Calculated properties

Within RPBE//r2SCAN+rVV10, the ligand transfer F* + Zn(CH3)2 → CH3* + ZnF(CH3), which hands CH3 to a top Al atom (originally bonded to 2 O and 2 F) on fluorinated α-Al2O3(0001), with 10.2 F per nm² (1.37 nm² cell) (remark: r2SCAN+rVV10 missed its lab check on barriers; the starting site has a lower form) is found to have an activation energy from the adsorbed state of 0.18 eV, a transition-state energy relative to the separated reactants of 0.40 eV and a transition-state energy relative to the adsorbed products of 0.04 eV.

The reaction O-Fe(C5H5)* + H2O + H2O → O-Fe(OH)* + CpH + H2O (co-reactant's ligand exchange; following O-H* + FeCp2 → O-Fe(C5H5)* + CpH; the grafted Fe is bonded to one O and one OH of the surface) on low-cristobalite SiO₂(101) with 4.9 single silanol groups per square nanometre (lateral cell area of 1.63 nm²) was studied in HSE06-D3(BJ)//r2SCAN+rVV10 (remark: r2SCAN+rVV10 missed its lab check on barriers), where its activation energy from the adsorbed state equals 1.27 eV, its transition-state energy relative to the separated reactants equals -0.22 eV, its energy barrier of the reverse surface reaction, from adsorbed products equals 1.19 eV and its overall reaction barrier, maximum energy rise from any state to a subsequent state, including product desorption equals 1.71 eV.

The etch step (*Ge)2GeCl2 + HF(g) → (*Ge)GeCl2F + *GeH (HF breaking the Ge-Ge back bond; once the site has reacted with 1 Cl2) on germanium (100) surface in the 2×1 reconstruction with one chlorine atom at each end of every dimer (1.28 nm² slab model) was studied in RPBE//r2SCAN+rVV10 (remark: r2SCAN+rVV10 missed its lab check on barriers; includes the strain of a crowded layer), where its activation energy from the adsorbed state equals 0.47 eV, its transition-state energy relative to the separated reactants equals 0.66 eV, its Ea (reverse) equals 0.81 eV and its overall energy barrier (largest rise from any state to a later one) equals 0.66 eV.

The reaction O-TiCl3* + H2O → O-TiCl2(OH)* + HCl (co-reactant's ligand exchange; following O-H* + TiCl4 → O-TiCl3* + HCl; the grafted Ti is bonded to one O and one OH of the surface) on a-HfO₂ surface with an areal OH density of 6.7 × 10¹⁴ cm⁻² (lateral cell size 1.19 nm²) was studied in RPBE//r2SCAN+rVV10 (remark: r2SCAN+rVV10 missed its lab check on barriers; one patch of a glass that a learned potential made), where its activation energy from the adsorbed state equals 0.40 eV, its transition-state energy relative to the separated reactants equals 0.21 eV, its reverse energy barrier from the product state before desorption equals 0.22 eV and its effective barrier with desorption included (largest climb from any state to a later one along the reaction path) equals 0.40 eV.

The reaction Si-H* + In(acac)3 → Si-In(acac)2* + Hacac (ligand exchange on a hydrogen-ended surface) on H-saturated Si(100)-2×1 (two H per dimer, one on each Si) (lateral cell size 1.18 nm²) was studied in rev-vdW-DF2//r2SCAN+rVV10 (remark: not checked against measurements; crowded by its periodic images), where its activation energy from the adsorbed state equals 1.55 eV, its transition-state energy relative to the separated reactants equals 0.76 eV, its reverse energy barrier from the product state before desorption equals 1.46 eV and its effective barrier with desorption included (largest climb from any state to a later one along the reaction path) equals 1.55 eV.